Calculated properties

| Formula | Symmetry | System | Functional | Volume per atom [A^3/atom] |
|---|---|---|---|---|
| CoIr2NiSi4 | Pm | (001) plane strained biaxially by -0.5% | SevenNet-0 (machine-learned potential) | 13.1 |